DFT results

Within DD-PBE0, nitrogen incorporated in place of oxygen in an amorphous InGaZnO₄ network quenched at 3 kelvin per picosecond (original O-site coordination: 1 Ga + 3 Zn at 1.85, 2.03, 2.07 and 2.09 Å, respectively) (remark: a learned potential made the glass; not checked against measurements, and a related check on crystals missed; one site in one model) is found to have a (-1/+1) CTL below the CBM of 1.26 eV and a (-1/+1) CTL above the VBM of 2.33 eV.